First-principles data

We ran r2SCAN+rVV10 on a single quintuple layer of Al₂SSe₂ in the α-In₂Se₃ type with S-Al-Se-Al-Se atomic sheets from the bottom (relaxed from a polar start, fourfold metal below and sixfold above) (remark: not checked against measurements; another form is lower than the polar one) and found that its Al-Se distance for Al with 4 neighbors is 2.30 angstrom, its Al-S distance for Al with 4 neighbors is 2.33 angstrom, its d_min(Al–Se) for Al with CN = 6 is 2.45 angstrom and its d_max(Al–Se) for 6-coordinated Al is 2.66 angstrom.